With DFT (r2SCAN), we obtain for LaBN2 (space group R-3m) (remark: doubtful) a direction-averaged hole mass mh (harmonic mean) of 0.822 m_0.
Calculations on BaCa3Pd (space group No. 221) with mBEEF yield a volume per atom of 40 Å^3/atom.
With hybrid DFT (HSE06), we obtain for stannite-type Cu2MnS4Sn (+0.5% (110) biaxial strain) a volume per atom of 21 Å^3/atom.
With PET-OMAD-S (machine-learned potential), we obtain for AgRhSe2 (space group No. 166) a volume per atom of 19 Å^3/atom.
With DFT-PBEsol, we obtain for Cu3O4Sr (space group No. 65) (remark: doubtful) an isotropic shear modulus μ (Hill approximation) of 39.84 GPa, an E_Hill of 104.7 GPa, a polycrystalline Poisson's ratio ν (Hill average) of 0.314, a longitudinal sound velocity vl (polycrystalline) of 5.216 km/s, a polycrystalline transverse sound velocity of 2.715 km/s and a Debye temperature from elastic constants of 383.3 K.
With rev-vdW-DF2, we obtain for SiW (space group No. 198) a heat of formation of -0.1 eV/atom.
Calculations on O4SiZr (space group No. 216) with SCAN yield a calculated smallest direct gap of 5.394 eV.
With PET-OMAD-S (machine-learned potential), we obtain for AlIn3AsSb3 (space group Pmm2) a lowest Γ-point phonon frequency excluding acoustic modes (imaginary reported as negative) of 33.78 1/cm.
With HISS, we obtain for CoNiO2 (space group No. 166) (+3.6% (0001) biaxial strain) a volume per atom of 10 Å^3/atom.
With DFT (r2SCAN), we obtain for ordered CdSe0.25Te0.75 (space group No. 65) (remark: without LO-TO splitting) an ω_max(Γ) of 128 1/cm.
With hybrid DFT (HSE06), we obtain for HfMnRhTi (space group No. 99) a Debye temperature from elastic constants of 419.4 K.
With HISS+SOC, we obtain for I3Rb2Tl (space group No. 71) (+1.5% (001) biaxial strain) (remark: without LO-TO splitting) an ω_max(Γ) of 76 1/cm.
With HISS, we obtain for BCRh6Sm2 (space group No. 225) a calculated Eg of 0.0 eV.
Calculations on CuAsSe (space group Pnma) (on the lattice of CuAsTe) with DFT (r2SCAN) yield an average nearest-neighbour interatomic distance of 2.470 angstrom and an average of the 4 shortest interatomic distances from the Se site of 2.515 angstrom.
Calculations on TiZn3Zr2 (space group No. 123) with OFR2 yield a calculated Eg of 0.0 eV.
Calculations on L12 TiPd3 (space group Pm-3m) (+1.5% biaxial strain in the (111) plane) with HISS yield a lowest Γ-point phonon frequency excluding acoustic modes (imaginary reported as negative) of 102.9 1/cm.